Calculated properties

| Formula | Symmetry | System | Method | Remark | Result |
|---|---|---|---|---|---|
| NiPd4 | I4/m | (121)-oriented surface, slab: large | RPBE | - | adsorption energy of H by RPBE -0.37 eV; adsorption energy of O by RPBE 1.02 eV; adsorption energy of H less that of O by RPBE -1.39 eV |
| Pd5Sb | Cmmm | (131)-oriented surface, slab: large | RPBE | - | adsorption energy of H by RPBE -0.39 eV; adsorption energy of S by RPBE -1.08 eV; adsorption energy of H less that of S by RPBE 0.69 eV |
| AuGe4Ni3 | Pm | (011)-oriented surface, slab: large | RPBE | - | adsorption energy of H by RPBE -0.04 eV; adsorption energy of Cl by RPBE -0.71 eV; adsorption energy of H less that of Cl by RPBE 0.67 eV |
| GeN2Ti3 | P63/mmc | (10-10)-oriented surface, slab: large | RPBE | - | adsorption energy of H by RPBE 0.12 eV |
| CuGa3Ge6Lu6Ni2Y6 | P21/m | (001)-oriented surface | RPBE | - | adsorption energy of H by RPBE -0.56 eV; adsorption energy of NH by RPBE -0.69 eV; adsorption energy of H less that of NH by RPBE 0.13 eV |
| Ni2Pt7 | P-31m | (0001)-oriented surface | RPBE | - | adsorption energy of H by RPBE -0.11 eV |
| MoRe2As7 | I4/mmm | (112) surface | RPBE | - | adsorption energy of H by RPBE -0.10 eV |
| ZrRh2Pd2 | Cmmm | (010) surface | RPBE | - | adsorption energy of H by RPBE -0.23 eV; adsorption energy of OH by RPBE 0.58 eV; adsorption energy of H less that of OH by RPBE -0.81 eV |
| HfZnGa2 | P42/mmc | (112) surface | RPBE | - | adsorption energy of H by RPBE -0.20 eV |
| Bi5OPb15Tl7 | R3m | - | RPBE | relaxed again to a volume 10% larger than its try's | adsorption energy of H by RPBE -0.45 eV; adsorption energy of OH by RPBE 0.22 eV; adsorption energy of H less that of OH by RPBE -0.67 eV |
| Mo6Ni6C | Fd-3m | (100) surface | RPBE | - | adsorption energy of H by RPBE -0.62 eV; adsorption energy of CO by RPBE -1.49 eV; adsorption energy of H less that of CO by RPBE 0.86 eV |
| ScNiB3 | R-3m | (0001) surface | RPBE | - | adsorption energy of H by RPBE 0.10 eV; adsorption energy of OH by RPBE 0.51 eV; adsorption energy of H less that of OH by RPBE -0.41 eV |
| Pt9Sn2Ta | P-3m1 | (0001)-oriented surface | RPBE | - | adsorption energy of H by RPBE -0.10 eV; adsorption energy of S by RPBE -0.59 eV; adsorption energy of H less that of S by RPBE 0.50 eV |
| Ge7HfSe7Y13 | C2 | (010)-oriented surface | RPBE | - | adsorption energy of H by RPBE -0.03 eV |
| AlGa2Hf | P-3m1 | (0001)-oriented surface, slab: large | RPBE | - | adsorption energy of H by RPBE 0.22 eV; adsorption energy of CO by RPBE -1.09 eV; adsorption energy of H less that of CO by RPBE 1.30 eV |
| NiPTa | Pnma | (210)-oriented surface | RPBE | - | adsorption energy of H by RPBE -0.48 eV; adsorption energy of S by RPBE -1.60 eV; adsorption energy of H less that of S by RPBE 1.12 eV |